{"compound": "Co1 Ge2 Th1", "space_group": "Cmcm", "method": "r²SCAN", "density [g/cm³]": 9.82, "energy above competing phases [meV/atom]": -10, "cohesive energy [eV/atom]": 5.25, "states at Fermi level [per eV per atom]": 0.53}
{"compound": "As1 Ba2 O3 Ru1 Sc1", "space_group": "P4/nmm", "method": "r²SCAN+rVV10", "shear modulus [GPa]": 53, "Young's modulus [GPa]": 135}
{"compound": "Cd26 I1 K1 Se26", "space_group": "F-43m", "method": "HSEsol", "formation energy [eV per atom]": -0.72}
{"compound": "Ag2 Cl8 Fe1 Na4", "space_group": "I4/mmm", "method": "r²SCAN+rVV10", "volume [Å³ per atom]": 22.2}
{"compound": "N2 Sc1 Zr2", "space_group": "R-3m", "method": "r²SCAN", "volume [Å³ per atom]": 14.3}
{"compound": "C1 Mo2", "space_group": "Pnnm", "method": "r²SCAN", "volume [Å³ per atom]": 12.4}
{"compound": "Y3CTe", "space_group": "Pm-3m", "method": "r²SCAN+rVV10", "calculated band gap [eV]": 0.00}
{"compound": "Mn3 O16 Sc8 Zn1(001) slab", "space_group": "P-4m2", "method": "PET-MAD, on structures that it relaxed and DFT didn't", "remark": "on (001), next to Mn and O", "energy of H2's fragments side by side by a learned potential, which relaxed the structures [eV]": 1.08}
{"compound": "As1 O8 P1 Y2", "space_group": "I-4m2", "method": "r²SCAN", "shear modulus [GPa]": 61, "Young's modulus [GPa]": 160}
{"compound": "siliceous ferrierite (SiO2)", "space_group": "Immm", "method": "r²SCAN", "magnetic moment [μB per atom]": 0.00}
{"compound": "Ag2 Al1 B1 O4", "space_group": "I-4", "method": "r²SCAN", "formation energy [eV per atom]": -1.86}
{"compound": "Pt1 S2 Y4(010) slab", "space_group": "Cmcm", "method": "r²SCAN", "surface energy [J/m²]": 1.00}
{"compound": "Ag1 O3 Ta1", "space_group": "Pnma", "method": "HSE06", "calculated band gap [eV]": 3.37}
{"compound": "Ag2 Bi1 Br2 F3", "space_group": "P-1", "method": "HSE06", "calculated least direct gap [eV]": 2.95, "calculated band gap with spin-orbit coupling [eV]": 2.88, "density [g/cm³]": 5.12, "energy above competing phases [meV/atom]": 38}
{"compound": "Ag5 Al2 Cu1 Zn4(001) slab", "space_group": "Pmm2", "method": "the study of adsorption in HSE06+D4 (starting from r²SCAN's structures)", "adsorption energy of H by HSE06+D4 [eV]": -0.01, "adsorption energy of CO by HSE06+D4 [eV]": -0.67, "adsorption energy of H less that of CO by HSE06+D4 [eV]": 0.66}
{"compound": "Zr3Pt2CuInSn2", "space_group": "Imm2", "method": "r²SCAN", "formation energy [eV per atom]": -0.87}
{"compound": "Bi7 I1 K1 O48 Sc7 Sr16", "space_group": "P-1", "method": "HSE06", "density [g/cm³]": 6.15, "energy above competing phases [meV/atom]": 30}
{"compound": "Mg7Ni4V4O17", "space_group": "P1", "method": "HSE06", "calculated least direct gap [eV]": 2.85, "density [g/cm³]": 4.68, "energy above competing phases [meV/atom]": 81}
{"compound": "Pb2MnO4", "space_group": "P42/mbc", "method": "HSE06", "calculated band gap [eV]": 1.57}
{"compound": "Hf2IrPdSnAs", "space_group": "R3m", "system": "(11-23) surface", "method": "r²SCAN", "remark": "may be polar", "surface energy [J/m²]": 1.89}
{"compound": "C14 Mo2Co3Si", "method": "r²SCAN", "remark": "the magnetic order is undecided", "magnetic moment [μB per atom]": 0.11}
{"compound": "F2 Hf1 O2 Rb2", "space_group": "I4/mmm", "method": "r²SCAN", "volume [Å³ per atom]": 17.4}
{"compound": "Ba1 Cu1 In1 S3(010) slab", "space_group": "Pmn2_1", "method": "r²SCAN+rVV10", "ionization energy [eV]": 4.55}
{"compound": "Ca1 Ga1 Ge1 O6 Y1", "space_group": "P2_1", "method": "r²SCAN+rVV10", "volume [Å³ per atom]": 10.6}
{"compound": "Ga1 Ge4 Rb1 Se10", "space_group": "I-4", "method": "derived from HSE06, and from the study of doping limits (r²SCAN+rVV10, against HSE06's band edges)", "span between the two doping limits [eV]": 0.91}
{"compound": "Ag6 Bi1 C1 O11", "space_group": "Cc", "system": "metal: Li, role: cathode, start: crystal", "method": "r²SCAN+rVV10", "mean voltage with Li down to 1.5 V [V]": 2.79, "capacity for Li down to 1.5 V [mAh/g]": 462, "change of volume with Li down to 1.5 V [%]": 56}
{"compound": "Ge4 K3 O24 Sr5 Ta4", "space_group": "R-3m", "method": "r²SCAN", "shear modulus [GPa]": 95, "Young's modulus [GPa]": 242}
{"compound": "Ca(BF4)2", "space_group": "I41/acd", "method": "r²SCAN", "magnetic moment [μB per atom]": 0.00}
{"compound": "Ac2 Ba1 La3 Sb2 Te4", "space_group": "P4/mmm", "method": "r²SCAN+rVV10", "formation energy [eV per atom]": -1.76}
{"compound": "HfN2", "space_group": "I4/mcm", "method": "r²SCAN", "volume [Å³ per atom]": 9.7}
{"compound": "TiCuSi", "space_group": "P4/nmm", "method": "LDA", "formation energy [eV per atom]": -0.60}
{"compound": "S1 Sc2 Zn1", "space_group": "Cmcm", "method": "r²SCAN", "bulk modulus [GPa]": 92}